Simulation summary

| formula | space group | case | functional | remark | result | experiment |
|---|---|---|---|---|---|---|
| rhombohedral Ta₄TiC₅ | #166 | point defect P(C) (site 2 of 3), 1 in 20 | MVS | - | density of states within about 0.4 eV of the Fermi level 0.278 states/eV per atom | - |
| Hf₂Au₃Cu | - | (110)-oriented slab, about 7 Å thick, with Ag for the outermost Au | DFT-HSE06 | - | density of states within about 0.2 eV of the Fermi level 0.499 states/eV per atom | - |
| orthorhombic MnPt₂Cu₅ | #55 | neutral point defect V(Pt), 32-atom cell | BEEF-vdW | - | density of states within about 0.4 eV of the Fermi level 0.338 states/eV per atom; net spin moment of the cell 0.067 μB; largest spin moment on one atom 3.825 μB | - |
| orthorhombic Ga₂SeS | #31 | - | DD-RSH-CAM | - | calculated widest gap near the Fermi level 2.406 eV; calculated gap between filled and empty levels 2.406 eV | - |
| tetragonal K₂TeI₄ | #139 | - | DFT-r2SCAN | - | lattice constant a 8.346 Å; lattice constant c 9.065 Å | - |
| monoclinic sodium hexatitanate (Na₂Ti₆O₁₃) | #12 | neutral point defect V(O) (site 1 of 7), 42-atom cell | DFT-HSE06 | - | calculated widest gap near the Fermi level 3.130 eV; calculated gap between filled and empty levels 1.281 eV; net spin moment of the cell 2 μB; largest spin moment on one atom 0.639 μB | undoped Na2Ti6O13 (C2/m): band gap 3.5 eV (powder) |
| rhombohedral Ge₃Si₆C | #160 | - | SevenNet-l3i5 (machine-learned potential) | - | shear modulus (Hill average) 37.84 GPa; Young's modulus (Hill average) 98.56 GPa; elastic constant C11 119.4 GPa; elastic constant C12 54.32 GPa; elastic constant C13 58.08 GPa; elastic constant C33 182.7 GPa | - |
| Mg₃Sc₃Pd₂Au | - | (10-10)-oriented slab, about 12 Å thick (on the ordered crystal's own axes) | DFT-r2SCAN | - | density of states within about 0.2 eV of the Fermi level 0.797 states/eV per atom | - |
| cubic Ti₃Ga₂N | #213 | point defect S(N), 1 in 4 | optB88-vdW | - | density of states within about 0.4 eV of the Fermi level 0.644 states/eV per atom | - |
| orthorhombic BaScAuS₃ | #63 | point defect Zn(Au), 1 in 6 | DFT-r2SCAN | - | calculated widest gap near the Fermi level 1.667 eV; calculated gap between filled and empty levels 0.000 eV | - |
| rhombohedral Bi₃S₄ | #166 | 2D sheet, 2 layers | rVV10 | - | calculated band gap 0.00 eV | - |
| Sr4SbP2 | I-42d | - | optB88-vdW | - | density of states within about 0.4 eV of the Fermi level 0.811 states/eV per atom | - |
| tetragonal Hf₂CoNi₃Si₄ | #115 | neutral point defect V(Hf), 40-atom cell, from the pure elements | r²SCAN+rVV10 | doubtful: it includes the strain energy of another functional's geometry | formation energy 4.31 eV | - |
| trigonal Ba₄Ir₂O₉ | #164 | - | MACE-MPA-0 (machine-learned potential) | - | bulk modulus 74 GPa | - |
| rhombohedral Ir₂Pd₃ | #166 | (10-11) surface, 7.1 Å film | DFT-PBEsol | - | surface energy 2.41 J/m2 | - |
| hexagonal CeCo₃B₂ | #191 | point defect Ni(Co), 1 in 18 | DFT-r2SCAN | - | density of states within about 0.4 eV of the Fermi level 0.685 states/eV per atom | - |